Computed values

compound	case	theory	remark	¹⁷O quadrupolar coupling constant C_Q [MHz]
non-crystalline In–Ga–Zn oxide with [In]:[Ga]:[Zn] = 3:1:1	O atom (bonded to 2 In and 1 Ga; 3.73 Å from the defect) at an O vacancy holding one H (charge -1; as H on metal; the missing O was bonded to 3 In and 1 Ga; nearest metals Ga at 1.4 Å, In at 2.0 Å, In at 2.5 Å, In at 3.6 Å and Ga at 3.9 Å)	LAK on r²SCAN geometries	such values missed their lab check; a learned potential made the glass; metals trap two of the electrons, and in HSE06 such forms are almost never as stable as charge +1	4.91
amorphous In₂O₃ (a-In₂O₃)	O atom (bonded to 3 In; 3.55 Å from the defect) at interstitial H (charge +1; as a hydroxyl; nearest metals In at 2.7 Å, In at 2.7 Å, In at 2.8 Å, In at 3.1 Å and In at 3.3 Å)	HSE06 on r²SCAN geometries	such values missed their lab check; a learned potential made the glass; includes a lasting rearrangement of the glass	5.77
amorphous Ga-Zn oxide (Ga:Zn = 1:1)	O atom (bonded to 2 Ga and 2 Zn at 1.92 to 2.04 Å), defect-free, quenched sample 2	LAK on r²SCAN geometries	such values missed their lab check; a learned potential made the glass	2.85
amorphous InGaZnO₄ (a-InGaZnO₄)	O atom (bonded to 2 In, 1 Ga and 1 Zn; to 3 In, 1 Ga and 1 Zn without the defect; 3.96 Å from the defect) at an O vacancy holding one H (charge -1; as H on metal; the missing O was bonded to 1 In, 1 Ga and 2 Zn; nearest metals Ga at 1.7 Å, Zn at 2.0 Å, Zn at 2.4 Å, In at 3.1 Å and Ga at 3.2 Å)	HSE06 on r²SCAN geometries	such values missed their lab check; a learned potential made the glass; it may ionize in a larger cell; metals trap two of the electrons, and in HSE06 such forms are almost never as stable as charge +1	1.85